DFT results

When a dilute In solute in kotulskite (PdTe) [P63/mmc] is calculated with DFT (r2SCAN) (remark: it replaces Te; with a chemical potential of -0.25 eV for the replaced atom), the solution enthalpy referenced to the pure solute element is -0.82 eV.

When a dilute Fe solute in Cr2As [P-62m] is calculated with DFT (r2SCAN) (remark: it replaces Cr; with a chemical potential of 0.0 eV for the replaced atom), the solution enthalpy referenced to the pure solute element is 0.32 eV.

When a dilute Al dopant in C15 TaCo2 is calculated with DFT (r2SCAN) (remark: it replaces Ta; with a chemical potential of -0.41 eV for the replaced atom), the solution enthalpy referenced to the pure solute element is -0.83 eV.

We ran DFT (r2SCAN) on a dilute Mo dopant in V3GeC [Cmcm] (remark: it replaces V; with a chemical potential of -0.37 eV for the replaced atom) and found that its solution enthalpy referenced to the pure solute element is 0.32 eV.